Calculated properties

With BLYP, we obtain for a (112̄0)-oriented surface of CaAl2Si2-type As₂BaMg₂ (13.4 Å thick) (remark: doubtful: it includes the strain energy of another functional's geometry) a surface energy σ of 0.52 J/m².

With r²SCAN+D3(BJ), we obtain for a (101̄0)-oriented surface of Ca₃Ge₂In₃Rh (space group P6̄2m, No. 189) (19.0 Å thick) a surface energy σ of 1.16 J/m².

With rev-vdW-DF2, we obtain for a (001)-oriented surface of β-lithium aluminum hydride (5.2 Å thick) (remark: doubtful: it includes the strain energy of another functional's geometry) a surface energy σ of 0.25 J/m².

Calculations on a (101̄1)-oriented surface of titanium (space group P6/mmm, No. 191) (20.5 Å thick) with hybrid DFT (HSE06) (remark: doubtful: it includes the strain energy of another functional's geometry) yield a surface energy σ of 2.29 J/m². In experiments on Ti (phase not stated), the mean surface energy is 1.7 J/m² (high temperature, printed temperature unit doubtful).

Calculations on a (112̄0)-oriented surface of Co₂Cu₂In₃Sb₃ (space group P3m1, No. 156) (6.2 Å thick) with hybrid DFT (HSE06) (remark: doubtful: it includes the strain energy of another functional's geometry) yield a surface energy σ of 0.73 J/m².

With PET-OMat-S (machine-learned potential), we obtain for a (100)-oriented surface of Co₅Ga₂Mn (space group I4/mmm, No. 139) (10.0 Å thick) a surface energy σ of 1.70 J/m².

With DFT (r2SCAN), we obtain for a (100)-oriented surface of InNSr (space group P4/nmm, No. 129) (7.7 Å thick) a surface energy σ of 0.84 J/m².

Calculations on a (110)-oriented surface of FeMn₄Ni₄Pt (space group P4/m, No. 83) (4.7 Å thick) with hybrid DFT (HSE06) (remark: doubtful: it includes the strain energy of another functional's geometry) yield a surface energy σ of 1.73 J/m².

With DFT (r2SCAN), we obtain for a (112̄0)-oriented surface of BInP₂ (space group R3m, No. 160) (9.1 Å thick) a surface energy σ of 0.07 J/m².

Calculations on a (010)-oriented surface of C₄HfMoZr₂ (space group C2/m, No. 12) (6.4 Å thick) with DFT (r2SCAN) (remark: doubtful: it includes the strain energy of another functional's geometry) yield a surface energy σ of 3.05 J/m².

With DFT (r2SCAN), we obtain for a (010)-oriented surface of sodium carbide (space group Immm, No. 71) (10.8 Å thick) a surface energy σ of 0.56 J/m².

Calculations on a (101̄0)-oriented surface of cesium dibromoiodide (space group R3̄m, No. 166) (14.8 Å thick) with DFT (r2SCAN) yield a surface energy σ of 0.11 J/m².

With DFT (r2SCAN), we obtain for a (010)-oriented surface of Ca₃Pd₄Sn₂ (space group C2/m, No. 12) (4.5 Å thick) a surface energy σ of 0.95 J/m².

With r²SCAN+SOC, we obtain for a (101̄0)-oriented surface of AuIr₂Mg₃Y₃ (space group P6̄2m, No. 189) (19.1 Å thick) (remark: doubtful: it includes the strain energy of another functional's geometry) a surface energy σ of 1.28 J/m².

Calculations on a (110)-oriented surface of Ir₈Ru (space group I4/mmm, No. 139) (17.2 Å thick) with DFT (r2SCAN) yield a surface energy σ of 3.10 J/m².

Calculations on a (100)-oriented surface of AgBa₂Sr (space group Pnma, No. 62) (8.5 Å thick) with r²SCAN+SOC (remark: doubtful: it includes the strain energy of another functional's geometry) yield a surface energy σ of 0.43 J/m².